formula	space group	system	functional	result
monoclinic Al2Cd5	C2/c, monoclinic	-	AM05	DOS near EF (about ±0.4 eV) 0.341 states/eV per atom
tetragonal HfNbO4	P-421m, tetragonal	-	PBEsol	DOS near EF (about ±0.4 eV) 0.542 states/eV per atom
hexagonal C2LiZr3	P63/mmc, hexagonal	on the lattice of MgZr3C2	PBEsol	DOS near EF (about ±0.4 eV) 0.583 states/eV per atom
orthorhombic Ge4HfNb4Ti2Zr	Amm2, orthorhombic	-	LDA	DOS near EF (about ±0.4 eV) 0.574 states/eV per atom
Gd2HgPtAl8Ge4	C2/m	-	r2SCAN	DOS near EF (about ±0.4 eV) 0.218 states/eV per atom; electron spin polarization in an energy window around EF 3.97 %; highest spin moment of any atom 7.111 μ_B
trigonal Nb2SSe9Sn3	P3m1, trigonal	-	HSE06	DOS near EF (about ±0.4 eV) 0.189 states/eV per atom
orthorhombic GeNi2SiTa2	Pmc21, orthorhombic	-	LDA	DOS near EF (about ±0.4 eV) 0.563 states/eV per atom
trigonal Co8Nb2NiTa	P3m1, trigonal	-	PBEsol	DOS near EF (about ±0.4 eV) 1.302 states/eV per atom; electron spin polarization in an energy window around EF -5.84 %; highest spin moment of any atom 0.494 μ_B
tetragonal Mo2RuTaW2	I4/mmm, tetragonal	on the lattice of TaTiW2Mo2	r²SCAN+D3(BJ)-ATM	DOS near EF (about ±0.4 eV) 0.911 states/eV per atom
WPt3S8	C2/m	-	r²SCAN+rVV10	DOS near EF (about ±0.4 eV) 0.237 states/eV per atom
monoclinic HfNbS8Sn2	C2/m, monoclinic	-	rMS-RPBEl	DOS near EF (about ±0.4 eV) 0.276 states/eV per atom
orthorhombic B4NiSc2	Ibam, orthorhombic	-	r2SCAN	DOS near EF (about ±0.4 eV) 0.425 states/eV per atom
rhombohedral Nb6V7	R-3m, rhombohedral	-	r2SCAN	DOS near EF (about ±0.4 eV) 0.995 states/eV per atom
monoclinic NbV10W	P2/m, monoclinic	-	BEEF-vdW	DOS near EF (about ±0.4 eV) 1.518 states/eV per atom
trigonal Al9N2Y3	P-3m1, trigonal	on the lattice of Al9In3N2	r²SCAN+D3(BJ)	DOS near EF (about ±0.4 eV) 0.406 states/eV per atom
tetragonal GeIrTa	P-42m, tetragonal	-	r²SCAN+D3(BJ)	DOS near EF (about ±0.4 eV) 0.167 states/eV per atom